Relaxed structures from a DFT study of these cases:
- a Si dangling bond (backed by three C) with added OH near the interface of nitrided SiO2 on the polar faces of 4H-SiC
- a Si dangling bond (backed by three C) near the interface of nitrided SiO2 on the polar faces of 4H-SiC

They can include metastable forms and reference structures, such as a clean host or a free molecule. Learned potentials proposed many of the starting structures, and made any amorphous part.

A periodic cell (C83H3N13O63Si122, charge +2), relaxed in r2SCAN:
284
Lattice="11.0972 0 0 -0.4268 11.089 0 -0.4669 -0.38 26.8402" pbc="T T T"
C 7.987 0.703 0.537
C 2.026 2.06 0.708
C 6.338 6.512 0.744
C 3.281 7.279 0.673
C 0.215 7.94 0.669
C 10.129 2.941 0.788
N 5.006 1.378 0.921
C 1.215 5.054 0.859
N 8.379 8.787 0.886
N 5.407 9.57 0.863
N 2.453 10.254 0.941
N 10.545 10.972 0.895
N 7.094 3.608 0.969
N 4.192 4.282 0.972
N 9.248 5.825 1.006
Si 7.107 10.014 1.237
Si 1.577 0.33 1.346
Si 9.726 1.139 1.292
Si 6.683 1.901 1.337
Si 3.755 2.585 1.349
Si 5.03 7.863 1.267
Si 1.997 8.565 1.324
Si 10.049 9.295 1.282
Si 4.142 10.763 1.35
Si 0.763 3.328 1.413
Si 8.777 4.133 1.418
Si 5.84 4.772 1.426
Si 2.943 5.506 1.417
Si 8.053 7.079 1.395
Si -0.158 6.243 1.455
C 1.581 0.377 3.245
C 9.686 1.132 3.206
C 6.712 1.855 3.237
C 4.993 7.77 3.187
C 1.997 8.493 3.22
C 10.13 9.235 3.203
C 7.131 10.027 3.178
C 4.145 10.733 3.245
C 3.714 2.59 3.254
C 0.746 3.332 3.287
C 8.832 4.086 3.292
C 5.856 4.826 3.297
C 2.882 5.561 3.29
C -0.119 6.285 3.311
C 7.978 7.056 3.275
Si 8.836 10.491 3.835
Si 6.277 0.143 3.871
Si 3.287 0.871 3.885
Si 0.299 1.606 3.876
Si 8.406 2.354 3.88
Si 5.426 3.089 3.891
Si 2.453 3.826 3.905
Si 10.546 4.559 3.913
Si 7.556 5.327 3.913
Si 4.582 6.061 3.896
Si 1.59 6.784 3.9
Si 9.691 7.537 3.898
Si 6.7 8.301 3.852
Si 3.712 9.011 3.858
Si 0.721 9.744 3.867
C 8.839 10.476 5.746
C 6.279 0.135 5.777
C 3.293 0.87 5.784
C 0.303 1.603 5.772
C 8.415 2.348 5.778
C 5.435 3.09 5.784
C 2.45 3.831 5.792
C 10.551 4.566 5.796
C 7.56 5.321 5.798
C 4.583 6.06 5.788
C 1.59 6.788 5.794
C 9.69 7.534 5.788
C 6.696 8.28 5.765
C 3.713 9.001 5.768
C 0.73 9.732 5.768
Si 1.586 0.367 6.394
Si 9.694 1.105 6.388
Si 6.712 1.855 6.411
Si 3.732 2.596 6.407
Si 0.741 3.33 6.401
Si 8.838 4.079 6.402
Si 5.857 4.818 6.416
Si 2.881 5.558 6.409
Si -0.123 6.297 6.406
Si 7.982 7.043 6.413
Si 4.999 7.778 6.413
Si 2.012 8.507 6.418
Si 10.121 9.252 6.407
Si 7.133 9.993 6.4
Si 4.146 10.725 6.408
C 1.585 0.363 8.278
C 9.691 1.102 8.27
C 6.708 1.862 8.304
C 3.735 2.603 8.289
C 0.737 3.336 8.285
C 8.828 4.089 8.277
C 5.85 4.821 8.307
C 2.88 5.561 8.29
C -0.133 6.308 8.286
C 7.982 7.045 8.308
C 4.994 7.777 8.307
C 2.007 8.511 8.318
C 10.12 9.259 8.303
C 7.129 9.993 8.297
C 4.141 10.726 8.307
Si -0.113 -0.109 8.938
Si 7.99 0.624 8.937
Si 5.002 1.362 8.942
Si 2.04 2.076 8.891
Si 10.098 2.834 8.867
Si 7.136 3.59 8.938
Si 1.169 5.092 8.892
Si 9.271 5.803 8.938
Si 6.278 6.542 8.947
Si 8.416 8.768 8.944
Si 5.425 9.491 8.948
Si 4.151 4.325 8.951
Si 3.292 7.275 8.957
Si 0.296 8.018 8.955
Si 2.435 10.232 8.958
C 10.085 2.837 10.715
C -0.108 -0.096 10.842
C 7.988 0.633 10.833
C 4.993 1.368 10.835
C 2.048 2.068 10.753
C 7.139 3.599 10.831
C 1.165 5.109 10.751
C 9.27 5.805 10.84
C 6.277 6.547 10.841
C 8.416 8.781 10.838
C 5.414 9.486 10.846
C 4.149 4.331 10.858
C 3.278 7.271 10.861
C 0.279 8.018 10.861
C 2.424 10.231 10.867
Si 0.725 3.342 11.161
Si 9.706 1.149 11.45
Si 1.587 0.399 11.52
Si 6.697 1.878 11.455
Si 3.703 2.607 11.478
Si 8.862 4.07 11.452
Si 5.864 4.827 11.495
Si 2.841 5.544 11.502
Si -0.124 6.281 11.505
Si 7.986 7.055 11.46
Si 4.981 7.755 11.499
Si 1.98 8.499 11.499
Si 10.117 9.286 11.493
Si 7.116 10.002 11.472
Si 4.138 10.732 11.475
C 0.741 3.323 12.884
C 9.727 1.17 13.341
C 6.686 1.885 13.318
C 7.993 7.069 13.328
C 3.694 2.614 13.38
C 8.907 4.049 13.361
C 5.912 4.834 13.403
C 2.828 5.502 13.432
C -0.123 6.25 13.449
C 4.966 7.723 13.407
C 1.969 8.485 13.378
C 10.117 9.314 13.396
C 7.108 10 13.357
C 4.14 10.715 13.361
C 1.596 0.417 13.5
Si 0.356 1.841 13.918
Si 8.406 2.362 13.946
Si 2.211 3.739 13.911
Si -0.373 4.385 13.925
Si 3.681 8.985 13.933
Si 6.257 0.163 13.971
Si 3.335 0.893 14.029
Si 5.425 3.134 14.015
Si 7.668 5.336 13.954
Si 9.679 7.59 13.985
Si 6.678 8.262 13.996
Si 8.803 10.554 13.968
Si 4.552 5.965 14.074
Si 1.568 6.736 14.107
Si 0.721 9.746 14.095
C 0.734 3.3 15.21
O 3.646 0.973 15.646
O 8.39 2.196 15.578
O 7.993 5.43 15.554
O 6.657 8.185 15.629
O 3.515 8.928 15.56
O 8.566 10.754 15.594
N 6.306 0.414 15.707
O 4.542 5.679 15.705
N 9.537 7.772 15.686
N 5.382 3.112 15.766
N 0.757 9.432 15.832
N 1.653 6.799 15.872
H 5.849 8.418 16.1
Si 7.932 0.759 16.221
Si 5.064 1.474 16.321
H 0.717 3.274 16.298
Si 2.152 8.439 16.32
Si 9.008 6.319 16.455
O 10.39 5.446 16.695
Si -0.605 8.78 16.723
Si 5.021 4.507 16.758
Si 0.633 6.255 17.198
O 6.139 5.195 17.712
O 0.064 7.691 17.735
O 7.922 0.878 17.794
O 3.925 3.939 17.845
O 8.275 6.746 17.794
O 2.631 8.427 17.835
O 9.77 9.695 17.837
O 4.916 1.527 17.93
Si 6.9 6.359 18.54
O 1.181 5.653 18.617
O 5.986 7.697 18.677
O 0.302 0.647 18.834
Si 4.005 2.601 18.779
O 2.528 1.993 18.986
Si 10.025 10.473 19.232
Si 7.634 0.392 19.304
O 6.039 10.348 19.337
Si 2.493 8.854 19.38
O 2.098 10.421 19.381
Si 1.739 0.737 19.585
O 9.018 -0.238 19.804
Si 5.56 8.84 19.754
O 7.437 5.822 19.958
Si 0.699 6.373 20.036
O 3.971 8.768 20.011
O 10.158 6.219 20.123
O 1.452 7.832 20.099
O 7.424 1.742 20.159
O 4.646 2.83 20.232
O -0.363 9.797 20.563
Si 8.817 5.531 20.762
O 8.938 3.904 20.88
O 6.26 8.44 21.146
O 1.431 0.852 21.185
Si 7.936 2.718 21.361
O 1.212 5.641 21.393
Si 5.143 2.623 21.753
Si 0.22 10.659 21.834
O 6.564 3.383 21.934
O 5.434 1.072 22.149
O 8.593 6.156 22.229
O 7.59 10.441 22.167
O 8.678 1.843 22.511
Si 6.613 9.21 22.507
O 10.535 0.025 22.78
O 3.998 3.124 22.764
O 1.27 9.886 22.803
Si 8.985 0.329 23.001
Si 1.313 5.777 22.992
O 5.302 9.801 23.241
O 2.372 6.917 23.438
Si 5.277 0.231 23.522
Si 7.741 6.627 23.493
O 7.344 8.179 23.471
O 1.84 4.374 23.568
O 6.408 5.718 23.667
O -0.077 6.137 23.731
O 3.72 0.22 23.877
Si 3.197 3.662 24.044
Si 2.037 10.351 24.157
O 8.638 0.017 24.575
O 4.598 7.32 24.736
O 6.139 0.86 24.77
O 4.209 4.683 24.796
Si 5.308 5.861 24.825
O 8.646 6.545 24.817
Si 3 7.528 24.78
O 2.567 9.054 24.948
O 1.506 0.125 25.128
O 2.66 2.534 25.079
Si 10.135 6.051 25.075
O -0.051 2.161 25.201
O 8.263 2.377 25.348
Si 7.601 0.869 25.491
O 9.99 4.475 25.463
Si 1.427 1.651 25.663
Si 9.735 2.913 25.802
O 2.521 6.695 26.119
O -0.273 7.153 26.114
O 6.148 5.859 26.21
H 0.793 4.677 26.608

A periodic cell (C83H3N13O63Si122), relaxed in r2SCAN:
284
Lattice="11.0972 0 0 -0.4268 11.089 0 -0.4669 -0.38 26.8402" pbc="T T T"
C 7.985 0.703 0.546
C 2.026 2.06 0.715
C 3.285 7.29 0.696
C 0.207 7.949 0.687
C 10.128 2.94 0.798
C 6.34 6.516 0.756
N 5.004 1.378 0.925
C 1.214 5.059 0.865
N 8.373 8.787 0.888
N 5.404 9.567 0.868
N 2.449 10.25 0.943
N 10.542 10.972 0.899
N 7.093 3.608 0.972
N 4.192 4.285 0.974
N 9.249 5.825 1.007
Si 9.728 1.136 1.31
Si 5.026 7.854 1.282
Si 1.993 8.552 1.334
Si 10.045 9.289 1.297
Si 7.103 10.008 1.256
Si 1.576 0.325 1.362
Si 6.68 1.903 1.353
Si 3.756 2.589 1.363
Si 0.763 3.333 1.427
Si 8.775 4.136 1.432
Si 5.841 4.777 1.437
Si 2.943 5.516 1.428
Si 8.048 7.077 1.405
Si 4.138 10.759 1.363
Si -0.159 6.25 1.467
C 9.682 1.134 3.215
C 6.709 1.857 3.244
C 4.993 7.774 3.199
C 1.991 8.498 3.231
C 10.125 9.24 3.211
C 7.128 10.029 3.186
C 1.577 0.379 3.251
C 3.712 2.592 3.26
C 0.745 3.334 3.293
C 8.83 4.088 3.3
C 5.855 4.829 3.303
C 2.881 5.564 3.295
C -0.12 6.288 3.318
C 7.979 7.058 3.28
C 4.141 10.734 3.251
Si 8.836 10.487 3.847
Si 6.275 0.141 3.879
Si 3.286 0.87 3.893
Si 0.299 1.605 3.886
Si 8.406 2.353 3.89
Si 5.425 3.09 3.9
Si 2.453 3.829 3.914
Si 10.546 4.562 3.923
Si 7.556 5.329 3.923
Si 4.582 6.063 3.906
Si 1.59 6.787 3.909
Si 9.689 7.539 3.906
Si 6.698 8.298 3.861
Si 3.709 9.007 3.865
Si 0.721 9.739 3.875
C 6.275 0.138 5.782
C 3.289 0.874 5.787
C 0.299 1.608 5.778
C 8.411 2.352 5.784
C 5.431 3.094 5.789
C 2.447 3.835 5.798
C 10.548 4.57 5.803
C 7.557 5.325 5.803
C 4.579 6.064 5.794
C 1.587 6.791 5.799
C 9.688 7.538 5.793
C 6.694 8.283 5.77
C 3.71 9.004 5.773
C 0.726 9.737 5.773
C 8.835 10.481 5.754
Si 1.58 0.371 6.398
Si 9.689 1.111 6.394
Si 6.706 1.86 6.416
Si 3.727 2.601 6.412
Si 0.735 3.336 6.408
Si 8.832 4.085 6.407
Si 5.851 4.825 6.421
Si 2.875 5.564 6.416
Si -0.129 6.305 6.411
Si 7.978 7.051 6.418
Si 4.994 7.785 6.417
Si 2.007 8.514 6.421
Si 10.117 9.259 6.41
Si 7.128 9.999 6.405
Si 4.14 10.73 6.412
C 1.584 0.367 8.28
C 9.689 1.106 8.274
C 6.706 1.864 8.306
C 3.732 2.605 8.291
C 0.736 3.338 8.29
C 8.827 4.091 8.281
C 5.847 4.823 8.311
C 2.877 5.564 8.296
C -0.134 6.31 8.289
C 7.98 7.047 8.312
C 4.992 7.779 8.31
C 2.005 8.513 8.321
C 10.118 9.262 8.306
C 7.127 9.996 8.301
C 4.139 10.729 8.31
Si -0.117 -0.104 8.935
Si 7.986 0.631 8.934
Si 4.997 1.368 8.94
Si 2.034 2.081 8.89
Si 10.093 2.84 8.868
Si 7.13 3.595 8.937
Si 4.144 4.329 8.95
Si 1.163 5.097 8.893
Si 9.267 5.808 8.934
Si 6.272 6.548 8.945
Si 8.412 8.774 8.941
Si 5.419 9.497 8.946
Si 3.287 7.281 8.957
Si 0.291 8.024 8.953
Si 2.429 10.238 8.955
C 10.086 2.838 10.719
C -0.11 -0.095 10.843
C 7.988 0.636 10.833
C 4.992 1.369 10.837
C 2.044 2.071 10.752
C 7.137 3.6 10.833
C 1.164 5.109 10.755
C 9.27 5.805 10.838
C 6.275 6.548 10.843
C 8.414 8.781 10.836
C 5.413 9.487 10.848
C 4.146 4.331 10.86
C 3.278 7.274 10.866
C 0.279 8.021 10.864
C 2.423 10.232 10.868
Si 0.732 3.337 11.158
Si 9.709 1.146 11.441
Si 6.699 1.876 11.446
Si 8.865 4.066 11.441
Si 7.989 7.051 11.445
Si 1.589 0.397 11.506
Si 3.704 2.603 11.467
Si 5.865 4.825 11.485
Si 2.844 5.544 11.495
Si -0.122 6.28 11.494
Si 4.985 7.755 11.496
Si 1.984 8.499 11.494
Si 10.117 9.283 11.481
Si 7.119 10.002 11.457
Si 4.14 10.73 11.467
C 0.734 3.331 12.883
C 9.725 1.173 13.342
C 6.684 1.887 13.316
C 7.991 7.067 13.315
C 7.108 10.008 13.345
C 3.688 2.615 13.378
C 8.901 4.053 13.358
C 5.904 4.836 13.403
C 2.824 5.508 13.433
C 4.968 7.727 13.419
C 1.968 8.49 13.379
C 10.111 9.315 13.395
C 4.136 10.717 13.359
C 1.592 0.42 13.5
C -0.129 6.257 13.453
Si 0.359 1.842 13.908
Si 8.406 2.363 13.931
Si 2.213 3.741 13.898
Si -0.375 4.385 13.908
Si 7.664 5.334 13.935
Si 3.686 8.989 13.94
Si 8.8 10.557 13.947
Si 6.254 0.162 13.955
Si 3.334 0.892 14.016
Si 5.422 3.132 13.998
Si 9.674 7.586 13.965
Si 6.683 8.27 13.973
Si 4.551 5.968 14.066
Si 1.569 6.738 14.091
Si 0.718 9.748 14.08
C 0.734 3.303 15.204
O 7.982 5.428 15.547
O 3.635 0.974 15.642
O 8.397 2.196 15.573
O 6.564 8.247 15.607
O 3.479 8.963 15.561
O 8.536 10.731 15.59
N 6.299 0.423 15.698
O 4.528 5.673 15.703
N 9.505 7.777 15.685
N 5.375 3.108 15.761
N 0.735 9.436 15.832
N 1.638 6.806 15.872
H 7.311 8.605 16.097
Si 7.917 0.767 16.202
Si 5.054 1.472 16.303
H 0.718 3.277 16.294
Si 2.138 8.45 16.305
Si 9.001 6.307 16.442
Si 5.006 4.501 16.739
O 10.377 5.446 16.716
Si -0.613 8.775 16.713
Si 0.628 6.262 17.192
O 6.126 5.176 17.713
O 0.039 7.688 17.74
O 7.918 0.87 17.782
O 3.915 3.936 17.843
O 8.238 6.768 17.762
O 2.592 8.436 17.834
O 9.742 9.68 17.836
O 4.906 1.521 17.922
Si 6.88 6.348 18.524
O 1.175 5.661 18.618
O 5.975 7.68 18.702
O 0.294 0.634 18.815
Si 3.997 2.595 18.764
O 2.515 1.993 18.978
Si 10.011 10.468 19.222
Si 7.624 0.392 19.289
O 6.037 10.341 19.339
Si 2.477 8.857 19.374
O 2.091 10.427 19.402
Si 1.725 0.74 19.577
O 9.011 -0.228 19.801
Si 5.545 8.835 19.753
O 7.44 5.801 19.933
Si 0.69 6.378 20.034
O 3.956 8.769 20.005
O 7.412 1.742 20.146
O 10.148 6.217 20.12
O 1.438 7.839 20.106
O 4.629 2.814 20.227
O -0.378 9.803 20.56
Si 8.808 5.524 20.755
O 8.933 3.896 20.879
O 1.397 0.87 21.173
O 6.232 8.442 21.156
Si 7.921 2.714 21.352
O 1.196 5.649 21.395
Si 5.13 2.619 21.747
Si 0.203 10.67 21.83
O 6.55 3.387 21.916
O 5.439 1.074 22.155
O 8.569 6.152 22.216
O 7.587 10.429 22.162
O 8.655 1.836 22.504
Si 6.602 9.206 22.513
O 10.519 0.03 22.779
O 3.985 3.12 22.757
O 1.264 9.906 22.792
Si 8.966 0.326 23.006
Si 1.294 5.781 22.999
O 5.303 9.809 23.255
O 2.347 6.922 23.444
Si 5.276 0.24 23.534
Si 7.728 6.615 23.494
O 7.337 8.17 23.467
O 1.831 4.373 23.554
O 6.394 5.71 23.663
O -0.099 6.127 23.731
O 3.714 0.231 23.865
Si 3.185 3.662 24.042
Si 2.034 10.359 24.153
O 8.616 0.008 24.572
O 4.589 7.32 24.696
O 6.135 0.87 24.777
O 4.2 4.682 24.783
Si 5.297 5.864 24.829
O 8.634 6.529 24.809
Si 2.991 7.526 24.789
O 2.572 9.061 24.927
O 1.502 0.131 25.121
O 2.649 2.533 25.071
Si 10.125 6.049 25.093
O -0.056 2.157 25.206
O 8.267 2.367 25.347
Si 7.596 0.866 25.513
O 9.982 4.467 25.459
Si 1.422 1.652 25.679
Si 9.732 2.91 25.819
O 2.524 6.704 26.119
O -0.29 7.145 26.117
O 6.133 5.865 26.206
H 0.792 4.685 26.615

A periodic cell (C83H3N13O63Si122), relaxed in r2SCAN:
284
Lattice="11.0972 0 0 -0.4268 11.089 0 -0.4669 -0.38 26.8402" pbc="T T T"
C 7.982 0.702 0.543
C 2.023 2.059 0.713
C 3.282 7.289 0.695
C 0.204 7.948 0.687
C 10.125 2.94 0.796
C 6.337 6.515 0.755
N 5.001 1.377 0.923
C 1.211 5.058 0.864
N 8.371 8.786 0.887
N 5.402 9.566 0.866
N 2.446 10.25 0.942
N 10.539 10.971 0.897
N 7.091 3.608 0.971
N 4.189 4.285 0.972
N 9.246 5.824 1.006
Si 9.725 1.135 1.308
Si 5.024 7.853 1.28
Si 1.99 8.551 1.333
Si 10.042 9.289 1.296
Si 7.1 10.007 1.254
Si 1.573 0.325 1.36
Si 6.677 1.902 1.351
Si 3.754 2.588 1.362
Si 0.76 3.332 1.425
Si 8.773 4.136 1.431
Si 5.838 4.777 1.436
Si 2.94 5.515 1.427
Si 8.045 7.076 1.404
Si 4.135 10.758 1.361
Si -0.162 6.25 1.466
C 1.574 0.378 3.25
C 9.679 1.133 3.213
C 6.706 1.856 3.242
C 4.99 7.773 3.198
C 1.988 8.497 3.23
C 10.121 9.239 3.21
C 7.125 10.029 3.185
C 4.138 10.733 3.249
C 3.709 2.591 3.259
C 0.741 3.334 3.292
C 8.827 4.088 3.298
C 5.852 4.828 3.302
C 2.878 5.563 3.294
C -0.123 6.287 3.317
C 7.976 7.057 3.279
Si 8.833 10.487 3.845
Si 6.273 0.14 3.878
Si 3.283 0.869 3.891
Si 0.296 1.604 3.885
Si 8.403 2.353 3.889
Si 5.422 3.089 3.898
Si 2.449 3.828 3.912
Si 10.543 4.561 3.922
Si 7.553 5.328 3.921
Si 4.579 6.062 3.905
Si 1.587 6.786 3.908
Si 9.686 7.538 3.905
Si 6.695 8.297 3.859
Si 3.706 9.006 3.863
Si 0.718 9.738 3.873
C 6.272 0.137 5.78
C 3.286 0.873 5.786
C 0.296 1.607 5.777
C 8.408 2.351 5.783
C 5.428 3.093 5.788
C 2.443 3.833 5.796
C 10.544 4.569 5.802
C 7.553 5.324 5.803
C 4.576 6.063 5.793
C 1.583 6.79 5.798
C 9.684 7.537 5.792
C 6.691 8.282 5.769
C 3.707 9.003 5.772
C 0.722 9.736 5.772
C 8.832 10.48 5.753
Si 1.577 0.37 6.397
Si 9.685 1.11 6.393
Si 6.703 1.859 6.415
Si 3.723 2.6 6.41
Si 0.731 3.335 6.407
Si 8.829 4.084 6.407
Si 5.848 4.824 6.42
Si 2.872 5.562 6.414
Si -0.133 6.304 6.41
Si 7.975 7.05 6.417
Si 4.99 7.784 6.415
Si 2.003 8.513 6.419
Si 10.113 9.258 6.41
Si 7.125 9.998 6.404
Si 4.137 10.729 6.41
C 1.58 0.366 8.279
C 9.685 1.105 8.274
C 6.702 1.863 8.306
C 3.729 2.604 8.29
C 0.732 3.337 8.288
C 8.823 4.09 8.28
C 5.844 4.822 8.309
C 2.873 5.562 8.293
C -0.138 6.309 8.288
C 7.977 7.046 8.311
C 4.989 7.778 8.309
C 2.001 8.512 8.319
C 10.114 9.261 8.306
C 7.123 9.995 8.3
C 4.135 10.728 8.308
Si -0.121 -0.105 8.934
Si 7.982 0.629 8.934
Si 4.993 1.367 8.938
Si 2.03 2.08 8.888
Si 10.089 2.839 8.867
Si 7.127 3.593 8.936
Si 4.14 4.328 8.947
Si 1.159 5.096 8.891
Si 9.262 5.807 8.935
Si 6.269 6.547 8.944
Si 8.408 8.773 8.942
Si 5.416 9.497 8.944
Si 3.283 7.28 8.953
Si 0.287 8.023 8.951
Si 2.426 10.236 8.953
C 10.082 2.837 10.717
C -0.113 -0.095 10.841
C 7.983 0.633 10.834
C 4.988 1.368 10.835
C 2.04 2.07 10.75
C 7.133 3.598 10.832
C 1.16 5.107 10.753
C 9.265 5.805 10.841
C 6.272 6.547 10.841
C 8.41 8.78 10.838
C 5.41 9.487 10.845
C 4.143 4.33 10.858
C 3.273 7.272 10.86
C 0.275 8.02 10.862
C 2.42 10.231 10.866
Si 0.727 3.336 11.156
Si 9.705 1.145 11.44
Si 6.695 1.874 11.445
Si 8.861 4.066 11.442
Si 1.586 0.397 11.505
Si 3.7 2.602 11.466
Si 5.862 4.824 11.483
Si 2.84 5.542 11.491
Si -0.125 6.278 11.493
Si 7.983 7.052 11.451
Si 4.979 7.753 11.487
Si 1.98 8.497 11.489
Si 10.115 9.283 11.482
Si 7.115 9.999 11.462
Si 4.136 10.729 11.464
C 0.729 3.329 12.881
C 9.72 1.172 13.339
C 6.679 1.885 13.315
C 7.986 7.069 13.326
C 3.685 2.613 13.377
C 8.896 4.053 13.359
C 5.902 4.835 13.4
C 2.82 5.504 13.43
C -0.132 6.255 13.447
C 4.959 7.725 13.403
C 1.963 8.488 13.377
C 10.111 9.315 13.394
C 7.103 10.001 13.354
C 4.133 10.715 13.357
C 1.589 0.419 13.498
Si 0.353 1.84 13.906
Si 8.402 2.361 13.931
Si 2.208 3.737 13.896
Si -0.379 4.384 13.908
Si 7.662 5.334 13.942
Si 3.678 8.984 13.92
Si 6.253 0.161 13.953
Si 3.331 0.891 14.014
Si 5.419 3.131 13.995
Si 9.675 7.587 13.97
Si 6.673 8.261 13.982
Si 8.8 10.554 13.954
Si 4.547 5.964 14.056
Si 1.564 6.733 14.088
Si 0.717 9.748 14.078
C 0.73 3.301 15.203
O 3.64 0.97 15.64
O 8.382 2.197 15.571
O 7.98 5.432 15.552
O 6.642 8.189 15.623
O 3.513 8.923 15.556
O 8.563 10.751 15.589
N 6.3 0.41 15.701
O 4.538 5.684 15.7
N 9.533 7.771 15.681
N 5.375 3.11 15.758
N 0.753 9.435 15.828
N 1.642 6.798 15.869
H 5.813 8.413 16.061
Si 7.925 0.758 16.201
Si 5.058 1.471 16.301
H 0.714 3.276 16.292
Si 2.145 8.437 16.299
Si 8.997 6.321 16.442
Si 5.012 4.505 16.737
O 10.374 5.447 16.711
Si -0.607 8.778 16.709
Si 0.622 6.259 17.187
O 6.126 5.189 17.71
O 0.055 7.694 17.737
O 7.92 0.876 17.78
O 3.92 3.94 17.84
O 8.262 6.75 17.786
O 2.621 8.427 17.824
O 9.769 9.693 17.834
O 4.909 1.523 17.919
Si 6.889 6.357 18.523
O 1.17 5.658 18.615
O 5.971 7.693 18.676
O 0.286 0.655 18.834
Si 4 2.597 18.76
O 2.519 1.994 18.973
Si 10.015 10.473 19.223
Si 7.626 0.391 19.283
O 6.03 10.348 19.327
Si 2.479 8.856 19.363
O 2.082 10.423 19.372
Si 1.728 0.742 19.573
Si 5.547 8.842 19.744
O 9.006 -0.241 19.795
O 7.424 5.822 19.947
Si 0.685 6.38 20.028
O 3.958 8.776 20.001
O 7.414 1.739 20.146
O 10.143 6.223 20.119
O 1.442 7.839 20.095
O 4.63 2.816 20.223
O -0.374 9.807 20.561
Si 8.802 5.531 20.752
O 8.924 3.901 20.865
O 6.244 8.447 21.14
O 1.425 0.861 21.175
Si 7.92 2.716 21.347
O 1.192 5.655 21.392
Si 5.128 2.619 21.745
Si 0.211 10.671 21.83
O 6.548 3.387 21.914
O 5.435 1.074 22.15
O 8.574 6.145 22.221
O 7.592 10.433 22.161
O 8.657 1.843 22.501
Si 6.608 9.208 22.503
O 10.526 0.045 22.772
O 3.983 3.12 22.754
O 1.261 9.9 22.798
Si 8.972 0.333 23.002
Si 1.292 5.783 22.996
O 5.303 9.806 23.24
O 2.346 6.923 23.443
Si 5.276 0.236 23.527
O 1.829 4.374 23.548
Si 7.728 6.614 23.493
O 7.338 8.169 23.457
O 6.393 5.711 23.662
O -0.101 6.128 23.732
O 3.716 0.225 23.864
Si 3.182 3.663 24.038
Si 2.034 10.357 24.155
O 8.624 0.013 24.57
O 4.587 7.32 24.696
O 6.138 0.862 24.77
O 4.198 4.682 24.779
Si 5.295 5.864 24.827
O 8.632 6.534 24.81
Si 2.989 7.525 24.79
O 2.571 9.06 24.932
O 1.502 0.132 25.121
O 2.645 2.534 25.067
Si 10.123 6.051 25.093
O -0.058 2.158 25.205
O 8.264 2.368 25.346
Si 7.597 0.864 25.509
O 9.978 4.468 25.458
Si 1.419 1.653 25.677
Si 9.729 2.91 25.818
O 2.522 6.701 26.118
O -0.291 7.145 26.117
O 6.13 5.863 26.206
H 0.789 4.685 26.614
